PBEsol + non-self-consistent spin-orbit coupling on rescaled r²SCAN geometries run on Ru2Al3 [No. 139], free-standing (110) nanofilm (thickness 1.09 nm), 5-layer slab at 300 K, current in the [1-10] direction (remark: not checked against measurements) finished: ballistic conductance per width (Fermi level shifted by -0.2 eV) = 7.35 G₀/nm, ballistic conductance per width (Fermi level shifted by -0.1 eV) = 6.00 G₀/nm, ballistic conductance per width (Fermi level shifted by +0.1 eV) = 5.61 G₀/nm, ballistic conductance per width (Fermi level shifted by +0.2 eV) = 4.82 G₀/nm
HSE run on interstitial H near the interface of SiO2 on the polar faces of Al0.25Ga0.75N, 1.0 Å into the amorphous SiO2 from interface 1, the metal face, (0001), of Al0.25Ga0.75N against SiO2, bonded to 1 O at charge +1, bonded to 1 Ga at charge -1 (remark: one site in one model; a metastable level; the H stays a proton, with its electrons on the stack's own atoms; this method missed its lab check; includes rebonding) finished: vertical level above valence band of Al0.25Ga0.75N (charge 0 to +1) = 1.89 eV, relaxation energy after the vertical transition (charge 0 to +1) = 1.68 eV, mass-weighted displacement ΔQ between the charge states (+1/0) = 10.8 amu^½ Å
CCSD(T)//ωB97X-D3(BJ) run on gas-phase dissociative electron attachment e⁻ + ZrCp(NMe2) → ZrCp + NMe2⁻ (remark: not checked against measurements; a ground state's spin is unsure) finished: thermochemical threshold energy at 0 K = 3.49 eV
ωB97X-D3(BJ) run on transition state of the gas-phase protolysis MoO2I2 + (CH3)2NNH2 → MoO2(CH3N(CH3)NH)I + HI, on the singlet surface finished: Mo-I distance (breaking bond) = 4.05 Å, Mo-I Mayer bond order (breaking bond) = 0.08, H-N distance (breaking bond) = 1.11 Å, H-N Mayer bond order (breaking bond) = 0.66, Mo-N distance (forming bond) = 2.12 Å, Mo-N Mayer bond order (forming bond) = 0.99
binary-encounter-Bethe (BEB) theory on G0W0 levels//ωB97X-D3(BJ) run on gaseous SiCl2(CO), name: carbonyldichlorosilicon (remark: not checked against measurements) finished: electron-impact ionization rate coefficient (Maxwellian electrons, kT = 2 eV) = 3.3e-16 m³/s, electron-impact ionization rate coefficient (Maxwellian electrons, kT = 3 eV) = 2.8e-15 m³/s, electron-impact ionization rate coefficient (Maxwellian electrons, kT = 5 eV) = 1.8e-14 m³/s, electron-impact ionization rate coefficient (Maxwellian electrons, kT = 10 eV) = 9.4e-14 m³/s
ωB97X-D3(BJ) run on gaseous Zr(NMe2)3(OSiH3)⁻, doublet, anion of: tris(dimethylamido)(siloxo)zirconium (remark: the ion is at best metastable) finished: zero-point energy = 7.362 eV
a mean-field microkinetic model on optB88-vdW//rev-vdW-DF2 (worse than guessing on published processes) run on thermal ALD of Ni on Ni(111) from NiCp(NO), then chd, doses: 10 Pa for 2 s then 100 Pa for 10 s, with 5 s purges, chd: 1,3-cyclohexadiene (remark: this model missed its lab check; the model has no sink for the precursor's carbon, so any that stays limits growth; no sign that the precursor is stable) finished: highest temperature of the ALD window (scanned from 50 to 400 °C) = 225 °C
TASK run on an As vacancy with added F near the interface of Al2O3 on cation-terminated In0.5Ga0.5As(001), 4.9 Å into the In0.5Ga0.5As from interface 1, the upper cation-terminated (001) face of In0.5Ga0.5As against Al2O3 (remark: one site in one model; one charge is only metastable; includes a wider rearrangement of the stack; the same calculation in HSE06 missed its lab check) finished: transition level above valence band of In0.5Ga0.5As (+1/0) = -0.15 eV
LAK on r²SCAN geometries run on indium zinc oxide (amorphous, 5 In per 1 Zn), O atom (bonded to 4 In; 3.62 Å from the defect) at interstitial H (charge -1; as a hydroxyl; nearest metals In at 2.6 Å, In at 2.8 Å, In at 2.8 Å, In at 2.8 Å and In at 2.8 Å) (remark: such values missed their lab check; a learned potential made the glass; it may ionize in a larger cell; metals trap two of the electrons, and in HSE06 such forms are almost never as stable as charge +1; includes a lasting rearrangement of the glass) finished: quadrupole coupling C_Q of ¹⁷O = 2.27 MHz
LAK on r²SCAN geometries run on gallium zinc oxide (amorphous, 2 Ga per 1 Zn), O atom (bonded to 2 Ga and 1 Zn; 2.41 Å from the defect) at interstitial H (charge +1; as a hydroxyl; nearest metals Ga at 2.3 Å, Ga at 2.5 Å, Ga at 2.5 Å, Ga at 2.7 Å and Zn at 2.8 Å) (remark: such values missed their lab check; a learned potential made the glass; includes a lasting rearrangement of the glass) finished: quadrupole coupling C_Q of ¹⁷O = 5.03 MHz
GGA-PBEsol run on α-cristobalite SiO2(101) surface with 4.9 single silanol groups per nm², band of the O-H stretch of hydrogen-bonded OH bonded to Si (one mode per cell) at the reacting site before the step O-Ru(C5H5)* + H2O → O-Ru(OH)* + CpH (earlier: RuCp2 binds at O-H and loses Cp as CpH), lateral cell size 1.6 nm² finished: mean length of the stretching bonds = 0.996 Å
PBE0-D3(BJ)/SMD//B3LYP-D4 run on aqueous acid attack by H3O⁺ on cluster-modeled SiO2 (Si(OSiH3)F2-OSiH3) with hydrolytic Si-O bond rupture, no extra explicit waters, [etchant] = 1 mol/L, by an associative mechanism (remark: this method missed its lab check; a structure keeps a stray imaginary mode; with so few waters the separated reactants lie too high, so the etchant seems too reactive) finished: Gibbs energy of the reactant complex relative to the separated reactants (25 °C) = 27.6 kJ/mol
HISS run on diamond cubic Si, Se_{Si}-Te_{Si} pair, N↑ − N↓ equivalent to 0 μB at q = +2 and 1 μB at q = +1 finished: mass-weighted displacement ΔQ between the charge states (+2/+1) = 0.81 amu^½ Å, largest displacement of an atom between the charge states (+2/+1) = 0.07 Å
r²SCAN+rVV10 run on CO on clean α-Al2O3(1-102), adsorbed without dissociation, 0.82/nm² finished: adsorption energy (negative if bound) = -0.72 eV
r²SCAN ΔSCF on r²SCAN+rVV10 geometries run on adsorbate-free Rh (111) facet, surface Rh atom (bonded to 9 Rh, and to C of the adsorbate; 0.1 Å above the adsorbate-free surface's top heavy atom; one of 3 alike) beside the adsorbed product of the step NMe2* → NMe* + CH3* (earlier: NMe2 is adsorbed alone), coverage 1.01 × 10¹⁴ cm⁻² (remark: its lab check passed, but had no case like this; the product may have lower forms) finished: core-level Rh 3d5/2 binding energy (from the Fermi level, calibrated to one measured line) = 306.96 eV, core-level Rh 3d5/2 binding-energy shift (relative to the substrate's own line) = -0.25 eV, initial-state part of the Rh 3d5/2 shift (relative to the substrate's own line) = -0.32 eV, final-state (screening) part of the Rh 3d5/2 shift (relative to the substrate's own line) = 0.07 eV
HSE06 on r²SCAN geometries run on amorphous oxide with a metal composition of In:Ga:Zn = 5:1:6, O atom (bonded to 1 In and 3 Zn; 3.32 Å from the defect) at interstitial H (charge +1; as a hydroxyl; nearest metals Zn at 2.4 Å, Ga at 2.5 Å, In at 2.7 Å, In at 2.7 Å and In at 3.0 Å) (remark: such values missed their lab check; a learned potential made the glass; includes a lasting rearrangement of the glass) finished: quadrupole coupling C_Q of ¹⁷O = -3.53 MHz